With DFT (r2SCAN), we obtain for BaAs2Bi (space group C2/m) a mean Bi-site bond distance (CN = 3) of 2.798 Å.
With r2SCAN+D3(BJ), we obtain for Bi2Te5 (space group C2/m) a mean Bi-site bond distance (CN = 3) of 2.941 Å.